Computed values

| compound | experiment | theory | bulk modulus B [GPa] |
|---|---|---|---|
| alpha-lithia | bulk modulus = 90 GPa (anti-fluorite) | r2SCAN meta-GGA | 87 |